Calculated properties

Q: What does DFT (r2SCAN) give for Sr2Ga2Ge3 in Cmcm?
A: The nearest neighbours (Ge–Ge) is 2.55 Å, the nearest neighbours (Ga–Ge) is 2.64 Å and the nearest neighbours (Sr–Ge) is 3.28 Å.

Task: estimate the DFT (r2SCAN) result for TaPd5Al in P4/mmm.
Answer: nearest neighbours (Pd–Al) 2.50 Å, nearest neighbours (Pd–Pd) 2.76 Å and nearest neighbours (Ta–Pd) 2.76 Å

Q: What does DFT (r2SCAN) give for monoclinic Au2Pd8Y in C2/m, monoclinic?
A: The nearest neighbours (Pd–Au) is 2.79 Å, the nearest neighbours (Pd–Pd) is 2.79 Å and the nearest neighbours (Y–Pd) is 2.84 Å.

Q: What does r2SCAN+rVV10 give for trigonal Fr3Sb2Br9 in P-3m1, trigonal?
A: The nearest neighbours (Sb–Br) is 2.67 Å and the nearest neighbours (Fr–Br) is 3.93 Å.